NiRh₂B₂ (No. 15) by DFT-r2SCAN -> Drude plasma frequency 3.74 eV, vF,rms 3.12 ×10⁵ m/s, ρ·λ 11.9 ×10⁻¹⁶ Ω m², minimum plasma energy ħω_p 3.15 eV, max. plasma freq. 4.53 eV, ρλ along the most favorable axis 8.76 ×10⁻¹⁶ Ω m²